BeNaP(11-20) surface in P-6m2, d_slab = 14.6 Å by HSE06 => mean distance to the nearest neighbour 2.339 Å, distance between the film's outermost nuclei 13.34 Å, shortest distance between two atoms 1.944 Å
Ga₂Co₂Sr, (100)-oriented slab, approximately 10 Å thick, with Sn on the outermost Ga sites by PBEsol => mean distance to the nearest neighbour 2.461 Å, height between the outermost atoms 9.767 Å, distance from a replaced site to the nearest atom of the rest of the film 2.401 Å
RhAsS in Pca21, (010) surface, 5.8 Å film by HSE06 => mean distance to the nearest neighbour 2.260 Å, distance between the film's outermost nuclei 4.086 Å, shortest distance between two atoms 2.254 Å
In₃YLa₂Te₆(010) surface in C2/m, d_slab = 13.3 Å by HSE06 => mean distance to the nearest neighbour 3.160 Å, distance between the film's outermost nuclei 11.27 Å, shortest distance between two atoms 3.052 Å